## bixbyite In2O3, Mo_In–N_O complex, charge +2, C1 symmetry, local vibrational mode: the 3rd highest of 4 found about its light atoms, mostly of atoms other than the defect's N, in a phonon gap
PBEsol at r2SCAN's lattice results
remark: its lab check passed, but had no case like this
mode frequency (harmonic): 275 1/cm

## hydroxylated monoclinic HfO2(-111), with 2.3 terminal OH and 2.3 bridging OH per nm², band of the O-H stretch of hydrogen-bonded OH bonded to two Hf (the lower in wavenumber of 2 such; one mode per cell) at the reacting site after the step O-H* + MoF6 → O-MoF5* + HF, 1.3 nm² cell
PBEsol results
remark: such values missed their lab check in r2SCAN+rVV10; other bonds also changed, which the equation doesn't show; the product may have lower forms
harmonic normal-mode frequency: 2676 1/cm

## (111)-oriented silicon with hydrogen surface termination outside the reaction site, band of the Si-Si stretch of SiH3 bonded to Si (mixed with the Si-Si stretch of SiH2 bonded to two Si; motion of the slab's own bonds; one mode per cell) at the reacting site after the step Si2H6(g) → Si2H5* + H* (at two neighbouring top atoms (bare Si and bare Si)), 1.2 nm² supercell
PBEsol results
remark: the product may have lower forms; less sure, as it couples to atoms that were held
harmonic normal-mode frequency: 386 1/cm

## amorphous SiO2 surface model (OH coverage = 4.1 nm⁻²), band of the antisymmetric Si-C stretch of CH3 bonded to Si (mixed with the skeletal bend at Si bonded to two C, Cl and O; one mode per cell) at the reacting site after the step O-H* + SiMe3Cl → O-SiMe2Cl* + CH4, 1.5 nm² supercell
rev-vdW-DF2 results
remark: such values missed their lab check in r2SCAN+rVV10; one small patch, and a learned potential made the glass; the product may have lower forms
harmonic normal-mode frequency: 795 1/cm